harmonic transition-state theory on rev-vdW-DF2 run on the reaction Ru(C2H5)Cp(CO)2* → Ru(CH3CH)Cp(CO)2* + H* on Ru(0001) precovered with 5.0 O per nm², 1.59 nm² cell (remark: this method missed its lab check on clean surfaces' barriers; may be too fast, as any rise to the separated fragments isn't counted) finished: log10 of the forward rate constant in s⁻¹ (200 °C) = 9.4, log10 of the forward rate constant in s⁻¹ (300 °C) = 10.0, log10 of the forward rate constant in s⁻¹ (400 °C) = 10.3, log10 of the reaction probability per collision from the gas (300 °C, if the layer doesn't block it) = 0.0
DFT-HSE06 run on alpha-aluminum oxide (R3̄c), As on the O site (AsO), charge 0, spin 1/2, about C2 symmetry, nucleus: Al with 5 O at 1.78 to 2.18 Å, 2.28 Å from the atom with the most spin, mean of 2 alike (remark: the isotropic part lacks core polarization) finished: isotropic ²⁷Al hyperfine coupling a = 69.5 MHz, axial ²⁷Al hyperfine coupling b (A∥ = a + 2b) = 6.70 MHz
HSE06-D3//r2SCAN+rVV10 run on pyridine adsorbed on a free monolayer of MoS2, coverage 0.72 per nm², intact (remark: not checked against measurements) finished: adsorption energy (negative if bound) = -0.65 eV
optB88-vdW//rev-vdW-DF2 run on BH2N(CH3)2 adsorbed on Mo(321) (remark: the same calculation in rev-vdW-DF2 missed its lab check) finished: adsorption energy (negative if bound) = -2.24 eV, formation energy (against BH3(g), NH3(g), CH4(g) and H2(g)) = -2.03 eV
ωB97M-V//ωB97X-D3(BJ) run on gas-phase OH elimination from NiCl(OH)⁻ yielding NiCl⁻ (remark: not checked against measurements; a ground state's spin is unsure) finished: dissociation energy at 0 K = 4.55 eV
harmonic transition-state theory on RPBE//rev-vdW-DF2 run on AlH(CH₃)F* → AlHF* + CH₃* on Al/Ir-terminated IrAl(110) finished: log10 of the reaction probability per collision from the gas (300 °C) = 0.0
ωB97M-V//ωB97X-D3(BJ) run on gas-phase dissociation TaCl4(OMe)⁺ → TaCl4⁺ + OCH3 (remark: not checked against measurements) finished: dissociation energy at 0 K = 1.41 eV
HSE06 on r2SCAN geometries run on amorphous InGaZnO4 of low density (5.53 g/cm³), O atom (bonded to 2 In and 1 Zn; 2.87 Å from the defect) at interstitial H (charge -1; as H on metal; nearest metals In at 1.8 Å, In at 2.1 Å, Zn at 2.9 Å, In at 3.4 Å and In at 3.5 Å) (remark: such values missed their lab check; a learned potential made the glass; usually not the lowest form at this charge) finished: quadrupole coupling C_Q of ¹⁷O = 5.58 MHz
B3LYP-D4/C-PCM run on first intermediate in the aqueous oxidation of the Ge-S bond of GeH2(OH)-SGeH3 (a cluster model of GeS2) by H2O2, 3 further explicit waters, etchant at 1 mol/L, multistep oxidation; at this point: with the bond whole after the oxidant has split finished: Ge-S distance (bond to the leaving group) = 2.419 Å
PBEsol on rescaled r2SCAN geometries run on PtSi (Pnma), free-standing 0.72 nm thick (010) film, 4 atomic layers, 300 K, current along [100] (remark: not checked against measurements) finished: ballistic conductance per width (Fermi level shifted by -0.2 eV) = 4.53 G₀/nm, ballistic conductance per width (Fermi level shifted by -0.1 eV) = 5.16 G₀/nm, ballistic conductance per width (Fermi level shifted by +0.1 eV) = 4.31 G₀/nm, ballistic conductance per width (Fermi level shifted by +0.2 eV) = 4.05 G₀/nm
HSE06 ΔSCF on r2SCAN+rVV10 geometries run on hydroxylated m-HfO₂(1̄11) with terminal and bridging OH coverages of 2.3 and 2.3 nm⁻², O atom (bonded to C and Si; accepting an H bond from O) of intact adsorbed (3-aminopropyl)triethoxysilane, coverage 0.76 per nm² (remark: not checked against measurements; partly dissociated, with a bond stretched by over 18%; a bond of the surface opens) finished: core-level O 1s binding-energy shift (relative to O bonded to C and Si in gaseous APTES) = -0.37 eV
r2SCAN+rVV10 run on Si₃₆O₇₅H₆ model of amorphous SiO₂ with a 1:6 OH-to-Si ratio, reaction Si-O + HCl → Si-Cl + H-O of one molecule with one Si-O bond, at one 1.64 Å bond picked for a low transition state, with the attacked Si bonded to 4 O, and the leaving O to 2 Si at an angle of 125° to the bond (remark: this method missed its lab check on reaction energies; the glass is a bond-switching model) finished: reaction energy (from the free gas and the empty glass, negative if favourable) = 0.16 eV
DD-RSH-CAM run on zinc-blende gallium(III) phosphide (F4̄3m), Mo on the Ga site (MoGa) finished: distance from the Mo atom to its nearest neighbour, P (charge +1) = 2.36 Å, displacement of the Mo atom from the lattice site (charge +1) = 0.09 Å, distance from the Mo atom to its nearest neighbour, P (charge 0) = 2.34 Å, displacement of the Mo atom from the lattice site (charge 0) = 0.06 Å, distance from the Mo atom to its nearest neighbour, P (charge -1) = 2.31 Å, displacement of the Mo atom from the lattice site (charge -1) = 0.00 Å
transition-state theory on r2SCAN+rVV10 run on methylated a-SiO₂ (SiOCH model) with 2.8 Si-CH₃ and 1.4 OH per nm², reaction Ru(chd)(CO)3 → Ru(chd)(CO)2* + CO (Ru(chd)(CO)3 = tricarbonyl(1,3-cyclohexadiene)ruthenium) at a full inhibitor layer of (dimethylamino)trimethylsilane (bound by SiMe3(NMe2) + H* → SiC3H9* + C2H7N; 0.7 per nm²), 1.45 nm² cell, gas at 10 Pa (remark: not checked against measurements; a product has no bond to the surface, and might desorb; one patch of a glass that a learned potential made; the slab may have a lower form; with estimated vibrations) finished: log10 of the net rate per site in s⁻¹, ignoring competing reactions (150 °C) = -15.2, log10 of the net rate per site in s⁻¹, ignoring competing reactions (250 °C) = -12.5, log10 of the net rate per site in s⁻¹, ignoring competing reactions (350 °C) = -10.7
PBE0-D3(BJ)//ωB97X-D3(BJ) run on the gas-phase dissociative electron attachment e⁻ + Mo(NtBu)2Me2 → Mo(NtBu)Me2⁻ + NtBu (remark: not checked against measurements; a ground state's spin is unsure) finished: thermochemical threshold energy at 0 K = 4.34 eV
r2SCAN-D4//ωB97X-D3(BJ) run on gas-phase dissociative ionization e⁻ + HfF(NMe2)2 → HfF(NMe2)⁺ + NMe2 + 2 e⁻ (remark: not checked against measurements) finished: thermochemical threshold energy at 0 K = 10.18 eV
HSE06 at r2SCAN's lattice run on hexagonal lanthana, Al on the La site (AlLa), charge 0, C3 but nearly C3v symmetry finished: mean distance from Al to 4 O neighbours (for the defect's Al) = 1.799 Å
optB88-vdW//rev-vdW-DF2 run on CH₃NH₂* → CH₂NH₂* + H* on Co/Si-terminated CoSi₂(110) (remark: not checked against measurements) finished: reaction energy (each species adsorbed separately) = 0.12 eV
a collision-limit estimate on ωB97M-V//PBE0-D3(BJ) run on gas-phase reaction TiI(NMe2)3 → TiI(NMe2)2 + NMe2 (remark: not checked against measurements; unsure, as CCSD(T) disagrees) finished: log10 of an upper bound on the high-pressure rate constant in s⁻¹ (200 °C) = -14.0, log10 of an upper bound on the high-pressure rate constant in s⁻¹ (300 °C) = -7.9, log10 of an upper bound on the high-pressure rate constant in s⁻¹ (400 °C) = -3.7
HSE06 on r2SCAN geometries run on amorphous In-Ga-Zn oxide (In:Ga:Zn = 2:2:1), O atom (of a hydroxyl; neighbours Ga at 1.86 Å (which has 4 O), In at 2.31 Å (6 O), Zn at 2.39 Å (5 O); H at 0.973 Å; 0.97 Å from the defect) at interstitial H (charge +1; as a hydroxyl; nearest metals Ga at 2.4 Å, In at 2.5 Å, Zn at 2.8 Å, Ga at 2.9 Å and In at 3.4 Å) (remark: such values missed their lab check; a learned potential made the glass) finished: quadrupole coupling C_Q of ¹⁷O = -6.05 MHz, field-gradient asymmetry η = 0.85
harmonic transition-state theory on rev-vdW-DF2 run on reaction Al(acac)I2* → Al(acac)I* + I* on Al-terminated θ-CuAl2(001), acac: acetylacetonate (remark: this method missed its lab check on barriers; an adsorbate has partly split) finished: log10 of the forward rate constant in s⁻¹ (200 °C) = 11.3, log10 of the forward rate constant in s⁻¹ (300 °C) = 11.5, log10 of the forward rate constant in s⁻¹ (400 °C) = 11.6
rev-vdW-DF2 run on SiF adlayer on the Co/Si-terminated CoSi(100) surface, 1.17 nm² cell (remark: not checked against measurements) finished: mean formation energy per adsorbate (0.9 per nm², against HF(g), SiH4(g) and H2(g)) = -1.49 eV, mean formation energy per adsorbate (3.4 per nm², against HF(g), SiH4(g) and H2(g)) = -1.83 eV, mean formation energy per adsorbate (5.1 per nm², against HF(g), SiH4(g) and H2(g)) = -1.81 eV, mean formation energy per adsorbate (6.8 per nm², against HF(g), SiH4(g) and H2(g)) = -1.83 eV, mean formation energy per adsorbate (8.5 per nm², against HF(g), SiH4(g) and H2(g)) = -1.79 eV, mean formation energy per adsorbate (10.2 per nm², against HF(g), SiH4(g) and H2(g)) = -1.76 eV
r2SCAN+SOC run on cubic AlAu₂Hf₃ (Fd3̄m), r2SCAN structure finished: mean Fermi velocity = 2.10 ×10⁵ m/s
B2GP-PLYP-D3(BJ)//ωB97X-D3(BJ) run on the gas-phase dissociative electron attachment e⁻ + MoHF2 → MoF2 + H⁻ (remark: not checked against measurements) finished: thermochemical threshold energy at 0 K = 2.11 eV
ωB97M-V//ωB97X-D3(BJ) run on gaseous ZrS, name: zirconium monosulfide finished: Zr 5s share of the extra electron's orbital in the relaxed anion = 79 %, Zr 4d share of the extra electron's orbital in the relaxed anion = 6 %, share of the extra electron's orbital in the relaxed anion that lies outside the free atoms' occupied shells = 12 %, root-mean-square radius of the extra electron's orbital in the relaxed anion = 2.5 Å
r2SCAN ΔSCF run on beta-gallium(III) oxide, O-O pair (Oᵢ–Oᵢ), charge +2, on the O site with 3 Ga at 1.84 to 1.94 Å, atom: O with 2 O at 1.42 to 1.44 Å, part of the defect (remark: such values missed their lab check; less sure, as charge may have moved towards the hole) finished: core-level O 1s binding-energy shift (relative to the mean over O's sites in the perfect crystal) = 5.49 eV, final-state (screening) part of the O 1s shift (relative to the mean over O's sites in the perfect crystal) = -0.31 eV
DFT-r2SCAN run on Mg-doped polar orthorhombic Hf₀.₅Zr₀.₅O₂ (Pca2₁) with Mg on 3.12% of cation sites and charge-compensating vacancies on 1.56% of O sites, (111) film at -1% biaxial strain, one quasi-random Zr16Hf15MgO63 cell, uniform polarization reversal with oxygen crossing the cation planes, through Pbcm (remark: not checked against measurements) finished: switching barrier = 150.6 meV per formula unit, energy of the reversed state relative to the start, with the dopants left in place = 1.4 meV per formula unit, spontaneous polarization (half the charge switched along c) = 66.6 μC/cm²
HSE06 on r2SCAN geometries run on extra copper atom in amorphous SiO₂ with an OH content of one group per six Si atoms, charge 0, mean over cells' lowest sites (remark: not checked against measurements; the glass is a bond-switching model) finished: solution energy (against a free Cu atom) = -0.46 eV
harmonic transition-state theory on r2SCAN+rVV10//rev-vdW-DF2 run on reaction Si(CH3)2(OCH(CH2N(CH3)2)(CH3))* → dmap* + Si(CH3)2* on Cu(111), dmap: 1-dimethylamino-2-propoxide (remark: the same calculation in rev-vdW-DF2 missed its lab check on barriers) finished: log10 of the forward rate constant in s⁻¹ (200 °C) = 1.7, log10 of the forward rate constant in s⁻¹ (300 °C) = 3.7, log10 of the forward rate constant in s⁻¹ (400 °C) = 5.2, log10 of the backward rate constant in s⁻¹ (300 °C, per site at unit coverages) = 7.7
r2SCAN+rVV10 run on AlMe3 adsorbed on bare θ-TaN(0001), ending in Ta, coverage 1.12 per nm², intact (remark: the surface is metastable, as it has a lower form; at best metastable, as a reacted form is lower in r2SCAN+rVV10) finished: shortest bond from adsorbate Al to surface Ta = 2.75 Å, shortest bond from adsorbate C to surface Ta = 2.58 Å, shortest bond from adsorbate H to surface Ta = 2.15 Å, largest change in Al-C bond length on adsorption = 0.056 Å, largest change in C-H bond length on adsorption = 0.044 Å
TASK on r2SCAN geometries run on 3C-SiC (F-43m) with Sb on 3.7% of the C sites (1.8×10²¹ cm⁻³), periodic array of neutral dopants, at the undoped r2SCAN lattice, no spin-orbit coupling (remark: not checked against measurements; the valence band edge is ill-defined) finished: shift on doping of the lowest level into which the valence band edge splits = -0.344 eV, spectral weight of the lowest level into which the valence band edge splits = 59 %, shift on doping of the second-lowest level into which the valence band edge splits = 0.784 eV, spectral weight of the second-lowest level into which the valence band edge splits = 36 %
ωB97M-V//ωB97X-D3(BJ) run on gaseous Ti(NEtMe)3, name: tris(ethylmethylamido)titanium finished: change in the cation's energy on relaxing from the neutral's geometry (the cation is rearranged) = -0.64 eV